DFT results

Compound	Symmetry	Case	Functional	Result
MnFeS<sub>2</sub>	P-4m2	freestanding sheet, 1 layer	HSEsol	magnetic moment per atom 2.2 Bohr magnetons per atom
BaPbZr2O6	Cm	neutral O vacancy (site 3 of 4), 30-atom cell	r²SCAN	average outward displacement of the defect's nearest neighbors 0.162 Å; largest displacement of a host atom 0.914 Å